DFT results

Formula; Method; Remark; Result
the gas-phase protolysis WH2Cp2 + HBr → WHCp2Br + H2; transition-state theory with Eckart tunneling on ωB97M-V//ωB97X-D3(BJ); this method missed its lab check on rates; "log10 k at 100 °C (high-pressure limit, k in cm³ molecule⁻¹ s⁻¹) -26.3; log10 k at 200 °C (high-pressure limit, k in cm³ molecule⁻¹ s⁻¹) -23.5; log10 k at 300 °C (high-pressure limit, k in cm³ molecule⁻¹ s⁻¹) -21.6; log10 k at 400 °C (high-pressure limit, k in cm³ molecule⁻¹ s⁻¹) -20.2"
metathesis reaction VOCl3 + Al(C2H5)3 → VO(C2H5)Cl2 + Al(C2H5)2Cl in the gas phase; ωB97M-V//ωB97X-D3(BJ); not checked against measurements; "reaction enthalpy ΔH_r (298 K) -80.6 kJ/mol; Gibbs free energy of reaction at 100 °C and 1 bar -86.7 kJ/mol; Gibbs free energy of reaction at 200 °C and 1 bar -88.5 kJ/mol; Gibbs free energy of reaction at 300 °C and 1 bar -90.4 kJ/mol; Gibbs free energy of reaction at 400 °C and 1 bar -92.3 kJ/mol"